Q: What does DFT-r2SCAN give for boron replacing gallium adjacent to oxygen replacing arsenic in ZB gallium arsenide (remark: the host may rearrange around O_As(-1))?
A: The pairing energy (energy cost of separating the pair) for B(Ga)⁰ + O(As)⁻¹ -> (B(Ga)–O(As))⁻¹ is 0.73 eV.

Task: estimate the DFT-r2SCAN result for hafnium replacing indium adjacent to hafnium replacing indium in cubic indium oxide.
Answer: pairing energy (energy cost of separating the pair) for Hf(In)⁺¹ + Hf(In)⁺¹ -> (Hf(In)–Hf(In))⁺² -0.29 eV

Q: What does DFT-HSE06 give for nitrogen replacing oxygen adjacent to a missing oxygen atom in rhombohedral perovskite lanthanum aluminate?
A: The pairing energy (energy cost of separating the pair) for neutral pair from neutral constituents is 2.34 eV.

Task: estimate the DFT-HSE06 result for lanthanum replacing hafnium adjacent to magnesium replacing hafnium in monoclinic hafnium oxide (remark: the host may rearrange around La_Hf–Mg_Hf(-1)).
Answer: pairing energy (energy cost of separating the pair) for La(Hf)⁻¹ + Mg(Hf)⁰ -> (La(Hf)–Mg(Hf))⁻¹ 0.97 eV

Task: estimate the PBE0 result for zirconium replacing lanthanum adjacent to a missing lanthanum atom in hexagonal lanthanum oxide (P-3m1) (remark: a level of Zr_La(0) may be missing).
Answer: pairing energy (energy cost of separating the pair) for Zr(La)⁰ + v(La)⁻³ -> (Zr(La)–v(La))⁻³ 0.41 eV

Task: estimate the DFT-HSE06 result for Bi on Si's site next to Sn on Si's site in diamond cubic Si (Fd-3m).
Answer: pairing energy (energy cost of separating the pair) for Fermi level at the valence band maximum 0.00 eV, pairing energy (energy cost of separating the pair) for Fermi level in the middle of the gap 0.00 eV, pairing energy (energy cost of separating the pair) for Fermi level at the conduction band minimum -0.04 eV and pairing energy (energy cost of separating the pair) for neutral pair from neutral constituents -0.04 eV

Q: What does DFT-r2SCAN give for boron replacing silicon adjacent to a missing silicon atom in 4H-silicon carbide (remark: B_Si–v_Si can rearrange into a lower defect; v_Si can rearrange into a lower defect)?
A: The pairing energy (energy cost of separating the pair) for B(Si)⁻¹ + v(Si)⁰ -> (B(Si)–v(Si))⁻¹ is 0.19 eV, the pairing energy (energy cost of separating the pair) for B(Si)⁻¹ + v(Si)⁻¹ -> (B(Si)–v(Si))⁻² is -0.28 eV and the pairing energy (energy cost of separating the pair) for B(Si)⁻¹ + v(Si)⁻² -> (B(Si)–v(Si))⁻³ is -0.55 eV.

Q: What does DFT-r2SCAN give for magnesium replacing boron adjacent to a missing boron atom in h-boron nitride (remark: Mg_B–v_B(0) can rearrange into a lower defect; Mg_B–v_B(0) has rearranged away from the named sites; Mg_B–v_B can rearrange into a lower defect; v_B can rearrange into a lower defect)?
A: The pairing energy (energy cost of separating the pair) for Mg(B)⁰ + v(B)⁰ -> (Mg(B)–v(B))⁰ is 4.11 eV.

Q: What does DFT-HSE06 give for fluorine replacing oxygen adjacent to a nitrogen-on-oxygen antisite defect in sinoite (disilicon dinitride oxide) (remark: F_O–N_O(-2) has rearranged away from the named sites)?
A: The pairing energy (energy cost of separating the pair) for F(O)⁻¹ + N(O)⁻¹ -> (F(O)–N(O))⁻² is -0.41 eV.

Q: What does DFT-r2SCAN give for carbon replacing silicon adjacent to tin replacing silicon in α-quartz silica?
A: The pairing energy (energy cost of separating the pair) for C(Si)⁺¹ + Sn(Si)⁰ -> (C(Si)–Sn(Si))⁺¹ is 0.57 eV and the pairing energy (energy cost of separating the pair) for C(Si)⁰ + Sn(Si)⁰ -> (C(Si)–Sn(Si))⁰ is 0.56 eV.

Q: What does DFT-r2SCAN give for indium replacing gallium adjacent to interstitial fluorine in wurtzite gallium nitride (P6₃mc) (remark: In_Ga–F_i(+1) is lower with its parts further apart; In_Ga–F_i can rearrange into a lower defect; the host may rearrange around In_Ga–F_i(+1); F_i can rearrange into a lower defect)?
A: The pairing energy (energy cost of separating the pair) for In(Ga)⁰ + Fᵢ⁺¹ -> (In(Ga)–Fᵢ)⁺¹ is -0.09 eV.

Q: What does DFT-HSE06 give for Al on Ga's site next to Si on Ga's site in β-Ga2O3 (C2/m)?
A: The pairing energy (energy cost of separating the pair) for Al(Ga)⁰ + Si(Ga)⁺¹ -> (Al(Ga)–Si(Ga))⁺¹ is 0.00 eV.